Computed values

FNbP (Cmmm, no. 65) (uniaxially strained by -2.4% along [010]) was studied in PET-MAD-S 1.6 (machine-learned potential), where its E_strain equals 8.782 meV atom⁻¹ and its uniaxial tensile stress (negative in compression) equals -7.184 GPa.
Within Vashishta (force field), β-tridymite SiO2 (P63/mmc) (+2.4% biaxial strain in the (0001) plane) is found to have an E_strain of 5.521 meV atom⁻¹ and a mean biaxial stress (tension positive) of 2.053 GPa.